Q: What does DFT-r2SCAN give for melilite-type Ba2ZnGe2OS6?
A: The shear modulus is 21 GPa and the elastic modulus is 56 GPa.

Q: What does r2SCAN+rVV10 give for Cd2Si2SbP3 (No. 5)?
A: The shear modulus is 36 GPa and the elastic modulus is 93 GPa.